Simulation summary

monoclinic Pt₂Se₈SnTa (Pm), neutral Ta self-interstitial, 24-atom cell by TM -> DOS near EF (about ±0.4 eV) 0.369 states/eV per atom
(1 1 0)-oriented L21 InPt₂Sc surface, 6.9 Å film by r2SCAN+SOC -> E_vac − EF 4.28 eV
(1 0 0)-oriented tetragonal InSn₂Y₂ surface (P4/mbm), 7.7 Å film by DFT-LDA (remark: doubtful) -> DOS near EF (about ±0.2 eV) 0.526 states/eV per atom
MnBiS2Cl (Pnma), neutral S-on-Bi antisite, 40-atom cell by r2SCAN meta-GGA (remark: not the ground state) -> total magnetization of the cell 37 μ_B, highest spin moment of any atom 4.517 μ_B
orthorhombic MgNiO₂ (Pmmm), Cu replacing Ni, 1 in 8 by r2SCAN meta-GGA -> total magnetization of the cell 1 μ_B, highest spin moment of any atom 1.579 μ_B
trigonal C₃CrTa₂ (P3̄m1), Cu replacing Cr, 1 in 8 by GGA-PBEsol -> DOS near EF (about ±0.4 eV) 0.457 states/eV per atom, degree of spin polarisation around EF 22.21 %, total magnetization of the cell 10.33 μ_B, highest spin moment of any atom 1.532 μ_B
tetragonal Al₅CuTa₂ (P4/mmm), neutral Cu vacancy, 32-atom cell by r2SCAN meta-GGA -> DOS near EF (about ±0.4 eV) 0.519 states/eV per atom
CaPtPdGe2 (I-4m2) by HSE12 -> DOS near EF (about ±0.4 eV) 0.382 states/eV per atom
Hf3Te (I-4), (110) surface, 7.9 Å film by r2SCAN+SOC -> DOS near EF (about ±0.2 eV) 0.779 states/eV per atom
monoclinic Al₅In₃N₈ (Cm), Sn replacing Al (site 4 of 5), 1 in 10 by rSCAN (remark: doubtful) -> total magnetization of the cell 0.333 μ_B, highest spin moment of any atom 0.048 μ_B
(1 1 0)-oriented tetragonal CoIrMo₂ surface (P4/mmm), 7.6 Å film by MS0 (remark: doubtful: it includes the strain energy of another functional's geometry) -> surface formation energy 3.37 J/m^2
tetragonal Hf₃Si₂ (P4/mbm) by PET-MAD-S 1.6 (machine-learned potential) -> E_f -0.85 eV atom⁻¹
tetragonal Co₂Fe₁₃Pt (P4/mmm), Ni replacing Fe (site 4 of 4), 7.69% Ni by r2SCAN meta-GGA -> DOS near EF (about ±0.4 eV) 0.519 states/eV per atom, degree of spin polarisation around EF -49.63 %, total magnetization of the cell 38.74 μ_B, highest spin moment of any atom 3.013 μ_B
tetragonal Al₄As₂NP (I4̄2m) by HSE06 hybrid DFT -> c44 74.53 GPa, highest Gamma-point phonon wavenumber of the calculated cell 576.4 cm⁻¹, VRH Poisson's ratio 0.266, theoretical Vickers hardness (Hv, empirical model) 8.634 GPa, polycrystalline longitudinal sound velocity 7.228 km/s, polycrystalline transverse sound velocity 4.081 km/s
hexagonal GeMn₃, W replacing Ge, 1 in 6 by r2SCAN+rVV10 -> ΔE_sub 1.54 eV
Ca4LuB3O10 (Cm), Ge substituting for B (site 2 of 2), 1 in 6 by r2SCAN meta-GGA -> calculated largest gap near EF 1.604 eV, calculated electronic gap between occupied and empty levels 1.103 eV
corundum-type In₂O₃ (R3̄c), Se replacing In, 1 in 16 by r2SCAN meta-GGA -> unit-cell edge length a 5.514 angstrom, c lattice constant 14.71 angstrom, average bond length at the dopant site (6 nearest neighbors) 2.177 angstrom, volume change per atom 1.251 %
rhombohedral Hf₃OTa (R3̄m) by r2SCAN meta-GGA -> unit-cell edge length a 6.257 angstrom, c lattice constant 7.669 angstrom, D_calc 14.03 g/cm3, mean nearest-neighbour distance 2.396 angstrom, average nearest-neighbor distance around Ta (CN = 12) 3.129 angstrom
Ba3SrTa2O9 (P-3m1), Rb substituting for Ba (12-fold site), 16.7% Rb by HSE06 hybrid DFT -> calculated largest gap near EF 4.476 eV, calculated electronic gap between occupied and empty levels 0.000 eV, total magnetization of the cell 1 μ_B, highest spin moment of any atom 0.117 μ_B
(1 1 0)-oriented cubic Cl₆Cs₂Ru surface (Fm3̄m), 3.6 Å film by HSE06 hybrid DFT -> highest spin moment of any atom 1.558 μ_B
trigonal AlCNbTi (P3̄m1), neutral Ti self-interstitial, 32-atom cell, from the pure elements by PET-OMAD-S (machine-learned potential) -> ΔEf 2.81 eV
(0 0 1)-oriented orthorhombic Ni₄Pd₅ surface (Immm), 10.8 Å film by MEAM (force field) -> surface formation energy 1.76 J/m^2
Cd5S2SeTe2 (Cm) by GGA-PBEsol -> E_f -0.50 eV atom⁻¹
(1 0 0)-oriented monoclinic BaFS surface (C2/m), 8.8 Å film by HSE06 hybrid DFT -> valence band maximum below the vacuum level 3.78 eV